DFT results

PBE+U run on Ti2TaVSe8 (Cmm2) finished: density of states within about 0.4 eV of the Fermi energy = 0.359 states/eV per atom, DOS spin polarization near EF = 23.51 %, largest atomic spin magnetic moment = 1.857 μB